With PET-OMAD-S (machine-learned potential), we obtain for ordered Hf0.5Zr0.5Ge [Pmc21] (remark: without LO-TO splitting) a top zone-centre optical mode of 247 cm-1.
With DFT (PBEsol), we obtain for Mg3IrAu2 [P4/mmm] (remark: without LO-TO splitting) a top zone-centre optical mode of 322 cm-1.